formula, theory, remark, minimum energy thermochemically required for the reaction at 0 K [eV]
the gas-phase dissociative ionization e⁻ + Ti(O)H → TiO⁺ + H + 2 e⁻, CCSD(T)//ωB97X-D3(BJ), not checked against measurements; some of this molecule's thresholds have a large triples correction, 9.39